Calculated properties

| formula | symmetry | method | E_f [eV/atom] |
|---|---|---|---|
| Pd4Se | Fdd2 | r2SCAN meta-GGA | -0.1 |
| NbCuZn | P21/m | r2SCAN meta-GGA | 0.0 |
| tetragonal Nb-Mo-Rh compound Nb2MoRh | P4/mmm | r2SCAN meta-GGA | -0.3 |
| monoclinic lithium gallium vanadium oxide LiGa4VO8 | C2/m | r2SCAN+U | -2.3 |
| monoclinic Ba-Ga-Sn compound Ba3Ga2Sn4 | C2/m | r2SCAN meta-GGA | -0.7 |
| SrCaAu2 | P4/mmm | r2SCAN meta-GGA | -0.8 |
| orthorhombic lanthanum gold sulfide LaAuS2 | Pbcm | r2SCAN meta-GGA | -1.6 |
| rhombohedral Mn3GeI8 | R-3m | r2SCAN+U+rVV10 | -0.7 |
| monoclinic C6H10Cl2CuN14 | P21/c | r2SCAN+rVV10 | 0.1 |
| La2CrRh3As4 | P-4m2 | r2SCAN meta-GGA | -1.0 |
| Tl3Y2SbSe6 | C2/m | r2SCAN+rVV10 | -1.2 |
| LiCr2VO6 | R3 | r2SCAN+U | -2.3 |
| Y12Co6Ga | Im-3 | r2SCAN meta-GGA | -0.1 |
| triclinic V(SO4)2 (vanadium(IV) sulfate) | P1 | r2SCAN+U | -1.7 |
| monoclinic magnesium chromium oxide Mg2CrO4 | C2/c | r2SCAN+U | -2.6 |
| Mg3Zn2Ga4 | C2/m | r2SCAN meta-GGA | -0.1 |